compound; space group; theory; remark; ω_max(Γ) [cm^-1]
orthorhombic C₄H₇InO₅; No. 63; r2SCAN+rVV10; "has imaginary modes; without LO-TO splitting"; 3843
tetragonal LuOBr; No. 129; r2SCAN+rVV10; without LO-TO splitting; 585